First-principles data

Task: estimate the rSCAN result for WMoN2 (P-3m1) (-1% [0001] uniaxial strain).
Answer: electronic DOS in a window of about ±0.2 eV centered on the Fermi energy 0.411 states/eV per atom and mean Fermi speed 7.698 10⁵ m/s

Q: What does SCAN give for Ca6SnSiN2 (Fm-3m)?
A: The atomic volume is 23 Å³ per atom.

Q: What does DFT (r2SCAN) give for Sc2Ti2O7 (C2/m) (ε_biax = -0.75% in the (010) plane) (remark: doubtful)?
A: The harmonic mean of the directional hole effective masses is 1.345 m₀.

Task: estimate the DFT (PBE) result for In2GaAlO6 (P-6m2).
Answer: unit cell dimension a 3.329 Å, length of lattice vector c 12.12 Å, ρ_calc 6.028 g/cm^3, mean distance to the closest neighbouring atom 1.985 Å, shortest O–X distance (X in the first shell) 1.888 Å and maximum distance from O to its first-shell neighbors 2.207 Å

Task: estimate the SevenNet-0 (machine-learned potential) result for GaAlN2 (P4/mmm) (ε_biax = -0.8% in the (001) plane).
Answer: energy difference ΔE with respect to the unstrained lattice 0.848 meV per atom and mean biaxial stress (tension positive) -1.864 GPa

Task: estimate the DFT-LDA result for Pt4Se7Te (Cm) (ε_biax = -2.4% in the (001) plane).
Answer: electronic DOS in a window of about ±0.4 eV centered on the Fermi energy 0.301 states/eV per atom

Task: estimate the PET-OMat-S (machine-learned potential) result for Ti2CoCu (P4/mmm) (+1% [100] uniaxial strain).
Answer: atomic volume 14 Å³ per atom

Q: What does DFT (PBE) give for LaYScAlO6 (I-4)?
A: The harmonic mean of the directional hole effective masses is 1.115 m₀.

Q: What does DFT (PBEsol) give for Si5GeN8 (Cc)?
A: The formation energy is -1.1 eV/atom.

Q: What does DFT (PBEsol) give for a sheet of CrPCl (+3% uniaxial strain in its plane, at right angles to a shortest lattice vector) (remark: doubtful)?
A: The valence band maximum below the vacuum level is 6.1 eV.

Task: estimate the DFT (PBEsol) result for InGaAl2SbAs3 (Amm2).
Answer: ρ_calc 4.742 g/cm^3, mean distance to the closest neighbouring atom 2.497 Å, unit cell dimension a 4.166 Å, b lattice parameter 8.354 Å, length of lattice vector c 11.77 Å and mean distance between the antimony site and the 4 closest atoms 2.635 Å

Q: What does DFT (PBEsol) give for SnGeO4 (C2/m) (lattice parameters set to SnSiO4 values)?
A: The calculated direct gap Eg,dir is 2.317 eV.

Task: estimate the RPBE result for LaYO3 (P-3m1).
Answer: atomic volume 16 Å³ per atom

Q: What does PBE+D3 give for LuLaSn6 (P4/mmm)?
A: The electronic DOS in a window of about ±0.2 eV centered on the Fermi energy is 0.519 states/eV per atom.

Q: What does DFT (r2SCAN) give for Na4FeO3 (Cc) (+2% [001] uniaxial strain) (remark: doubtful)?
A: The harmonic mean of the directional hole effective masses is 2.792 m₀.

Task: estimate the DFT (PBE) result for CoNi2Cu4 (Imm2).
Answer: electronic DOS in a window of about ±0.2 eV centered on the Fermi energy 1.047 states/eV per atom, electron spin polarization in an energy window around EF -59.04 % and maximum atom-resolved spin moment 1.622 Bohr magnetons

Task: estimate the DFT (PBEsol) result for TaV2MoCN3 (P3m1) (-2.4% biaxial strain in the (0001) plane).
Answer: density of states at the Fermi level 0.282 states/eV per atom

Q: What does DFT-LDA give for W3VS8 (Pmm2) ([100] axis strained by +1.6%, remaining dimensions unchanged)?
A: The electronic DOS in a window of about ±0.4 eV centered on the Fermi energy is 0.234 states/eV per atom.

Task: estimate the SevenNet-l3i5 (machine-learned potential) result for Ga7Sb2As5 (R3m).
Answer: C44 23.66 GPa, Poisson's ratio (Hill) 0.291, theoretical Vickers hardness (Hv, empirical model) 3.936 GPa, polycrystalline P-wave velocity 4.136 km/s, speed of sound (shear waves, polycrystal) 2.244 km/s and Debye temperature derived from elastic moduli 253.8 K

Experimentally, Cu2NiSnS4 (phase not stated) has an optical gap of 1.35 eV (direct, Cu-rich and Ni-poor film, Tauc plot).
Task: estimate the DFT (r2SCAN) result for Cu2NiSnS4 (Fmm2).
Answer: calculated Eg 0.0 eV

Task: estimate the DFT (PBE) result for MgY4Ni (F-43m).
Answer: formation energy -0.2 eV/atom

Task: estimate the DFT (r2SCAN) result for SiC4 (R3m) (ε_biax = -1% in the (0001) plane).
Answer: calculated direct gap Eg,dir 2.826 eV

Task: estimate the SevenNet-l3i5 (machine-learned potential) result for CdZnTe2 (P3m1) ([1-100] axis strained by +1.6%, remaining dimensions unchanged).
Answer: energy difference ΔE with respect to the unstrained lattice 1.442 meV per atom and uniaxial stress (tension positive) 0.868 GPa

Q: What does DFT (PBE) give for Fe4Co3Ni (P4/mmm) (+1.5% [110] uniaxial strain)?
A: The magnetization M is 2.2 Bohr magnetons per atom.